Calculated properties

| formula | symmetry | system | functional | remark | result | lab value |
|---|---|---|---|---|---|---|
| Li2SrSnSe4 | I-42m | (100) surface, 3.5 Å film | PET-MAD-S 1.6+D3(BJ) (machine-learned potential) | - | surface energy per unit area 0.47 J m⁻² | - |
| orthorhombic Cd4Zn3S7 | Imm2 | - | GAM | - | calculated max. energy gap near EF 1.841 eV; calculated highest occupied to lowest unoccupied eigenvalue gap 1.841 eV | - |
| orthorhombic CrAsSe | Pca21 | neutral vacant Se site, 24-atom cell | LDA | doubtful | total magnetic moment per cell 24 Bohr magnetons; maximum spin magnetic moment on a single atom 3.494 Bohr magnetons | - |
| alpha-zirconium(II) iodide | - | nanosheet, 1 layer | HSE06+D3 | - | calculated min. direct gap 0.871 eV | bulk ZrI2 (α (β-MoTe2 type), P21/m): band gap = 0.1 eV (approximate, electrical) |
| tetragonal Ag6SiSO8 | I41/amd | Hg-on-Ag substitution (5-fold site), 1 in 12 | r²SCAN | - | substitution energy E_sub 0.32 eV | - |
| triclinic Hf3ZrS2Se6 | P1 | neutral vacant Se site (site 4 of 4), 36-atom cell | r2SCAN+D3(BJ) | - | avg. 1NN radial relaxation around the defect (+ outward, − inward) 0.371 Å; maximum atomic displacement in the host lattice 0.374 Å | - |
| K2LaO6I | Fm-3m | N substituting for O, 4.17% N | r2SCAN0 | - | total magnetic moment per cell 1 Bohr magnetons; maximum spin magnetic moment on a single atom 0.594 Bohr magnetons | - |
| trigonal MgRhGa | P31m | Sn-on-Mg substitution, 1 in 9 | PET-MAD-S 1.6 (machine-learned potential) | - | substitution energy E_sub 0.41 eV | - |
| ScHfZnIn | P4mm | - | GGA-PBEsol | - | bulk modulus K 96 GPa | - |
| rhombohedral Sc7CoCl12 | R-3 | neutral Cl self-interstitial, 40-atom cell, from the pure elements | GGA-PBEsol | doubtful | formation energy -1.11 eV | - |
| tetragonal TaSi2C3 | I-4m2 | neutral H at an interstitial site, 30-atom cell | r²SCAN | - | maximum atomic displacement in the host lattice 0.140 Å | - |
| Cs2TeI4 | I4/mmm | neutral Te vacancy, 28-atom cell, from the pure elements | GGA-PBEsol | doubtful | formation energy 1.88 eV | - |
| orthorhombic GaAl3P2As2 | Amm2 | Sn-on-As substitution, 1 in 8 | DD-r2SCANH | - | calculated highest occupied to lowest unoccupied eigenvalue gap 0.000 eV | - |
| monoclinic HfTiTe4 | P2/m | - | MS-B86bl | doubtful | electronic density of states near the Fermi level (within about 0.4 eV) 0.360 states/eV per atom | - |
| Na4NpO5 | I4/m | Cl substituting for O (6-fold site), 1 in 20 | r²SCAN | doubtful | calculated max. energy gap near EF 1.323 eV | - |
| monoclinic MgHgZn6S4Te4 | Pm | - | r²SCAN | doubtful: it includes the strain energy of another functional's geometry | ΔH_mix relative to MgZn3S2Te2 (R3m) and HgZn3S2Te2 (R3m) -1.802 meV/atom | - |
| tetragonal BaAg2Sn2 | I4/mmm | - | r²SCAN | - | electronic density of states near the Fermi level (within about 0.4 eV) 0.373 states/eV per atom | - |
| palmierite-type K2PbMo2O8 | - | - | GAM | - | V/N 17.6 Å³ per atom | - |
| tetragonal RuPt | P4/nmm | - | HSEsol | - | electronic density of states near the Fermi level (within about 0.2 eV) 0.636 states/eV per atom; mean magnitude of the group velocity on the Fermi surface 7.000 10⁵ m/s | - |
| monoclinic Sb2Se2Te | Cm | - | HSE06+D3 | - | calculated band gap 0.67 eV | - |
| orthorhombic Ca2Ag2Al5Ga | Amm2 | - | r²SCAN | - | mass density 4.117 g/cm3; average nearest-neighbor distance 2.727 Å; a-axis lattice constant 5.858 Å; lattice constant b 5.857 Å; c-axis lattice parameter 11.77 Å; mean nearest-neighbour (NN) distance of gallium for a coordination number of 5 2.627 Å | - |
| tetragonal VCr8 | I4/mmm | (100) facet, 8.5 Å film | GGA-PBEsol | doubtful: a missing or small moment may come from starting with too little spin, or none | surface energy per unit area 4.07 J m⁻² | - |
| tetragonal MnFe2CoNi2 | P4mm | (110) facet, 3.5 Å film | PET-OMat-S (machine-learned potential) | - | surface energy per unit area 2.32 J m⁻² | - |
| InAlP2 | Cm | neutral P-on-In antisite (site 1 of 3), 36-atom cell, from the pure elements | r2SCAN+D3(BJ) | doubtful: it includes the strain energy of another functional's geometry | formation energy 2.53 eV | - |